r²SCAN gives InAl3As3N in Pm a mean density of states in a window of roughly ±0.2 eV centred on EF of 0.071 states/eV per atom. HSE12s+SOC predicts that TaWZr2C4 in Pmm2, #25 has a mean density of states in a window of roughly ±0.2 eV centred on EF of 0.476 states/eV per atom. r²SCAN+SOC predicts that ordered Mg0.4Hg0.6S in R-3m, #166 has a mean density of states in a window of roughly ±0.2 eV centred on EF of 0.254 states/eV per atom. AM05 gives Au2B in P63/mmc, #194 a mean density of states in a window of roughly ±0.2 eV centred on EF of 0.286 states/eV per atom. LDA (VWN) predicts that C15 NbCo2 in Fd-3m, #227 ((001)-plane biaxial strain: +2%) has a mean density of states in a window of roughly ±0.2 eV centred on EF of 1.639 states/eV per atom. MS2 gives RuIn2 in Fddd, #70 (at 3 GPa) a mean density of states in a window of roughly ±0.2 eV centred on EF of 0.127 states/eV per atom. LDA gives ZrPdAg in P4/nmm a mean density of states in a window of roughly ±0.2 eV centred on EF of 0.643 states/eV per atom. HISS predicts that V4MoAl in P4/mmm, #123 (at 4 GPa) has a mean density of states in a window of roughly ±0.2 eV centred on EF of 0.527 states/eV per atom.